| Compound | Space group | System | Method | Hydrolysis energy (forming SbH₃) [eV per H₂O] |
|---|---|---|---|---|
| Ga4 Na1 Pb1 Sb3 | P-43m | anion: Sb | r2SCAN+rVV10 | -0.21 |